Computed values

Q: What does the Boltzmann equation for a metal (r2SCAN, scaled by Ziman's formula, with PBEsol's spin-orbit correction) give for tetragonal Mg4 Pd1 Pt1 in I422 (spin-orbit: if heavy)?
A: The phonon-limited resistivity at 77 K from the Ziman formula (r2SCAN, including any spin-orbit correction) is 2.03 uOhm cm.

Q: What does the Boltzmann equation for a metal (r2SCAN, scaled by Ziman's formula, with PBEsol's spin-orbit correction) give for orthorhombic Hf2 N1 Zr1 in Cmmm?
A: The phonon-limited resistivity at 77 K from the Ziman formula (r2SCAN, including any spin-orbit correction) is 3.48 uOhm cm.

Q: What does the Boltzmann equation for a metal (r2SCAN, scaled by Ziman's formula, with PBEsol's spin-orbit correction) give for orthorhombic ordered Ta3Ga0.5Al1.5 in Amm2 (spin-orbit: if heavy)?
A: The phonon-limited resistivity at 77 K from the Ziman formula (r2SCAN, including any spin-orbit correction) is 3.01 uOhm cm.

Task: estimate the the Boltzmann equation for a metal (r2SCAN, scaled by Ziman's formula, with PBEsol's spin-orbit correction) result for orthorhombic B4 Hf1 Sc1 in Immm (spin-orbit: if heavy).
Answer: phonon-limited resistivity at 77 K from the Ziman formula (r2SCAN, including any spin-orbit correction) 0.37 uOhm cm

Task: estimate the the Boltzmann equation for a metal (r2SCAN, scaled by Ziman's formula, with PBEsol's spin-orbit correction) result for rhombohedral C1 I2 Zr2 in R-3m.
Answer: phonon-limited resistivity at 77 K from the Ziman formula (r2SCAN, including any spin-orbit correction) 5.11 uOhm cm

Task: estimate the the Boltzmann equation for a metal (r2SCAN, scaled by Ziman's formula, with PBEsol's spin-orbit correction) result for hexagonal Cu1 Hf5 Sb3 in P63/mcm (spin-orbit: if heavy).
Answer: phonon-limited resistivity at 77 K from the Ziman formula (r2SCAN, including any spin-orbit correction) 10.30 uOhm cm

Task: estimate the the Boltzmann equation for a metal (r2SCAN, scaled by Ziman's formula, with PBEsol's spin-orbit correction) result for Ta2N in Pnnm (spin-orbit: if heavy).
Answer: phonon-limited resistivity at 77 K from the Ziman formula (r2SCAN, including any spin-orbit correction) 3.60 uOhm cm

Q: What does the Boltzmann equation for a metal (r2SCAN, scaled by Ziman's formula, with PBEsol's spin-orbit correction) give for Mg2HfAlB8 in P6/mmm (spin-orbit: if heavy)?
A: The phonon-limited resistivity at 77 K from the Ziman formula (r2SCAN, including any spin-orbit correction) is 0.32 uOhm cm.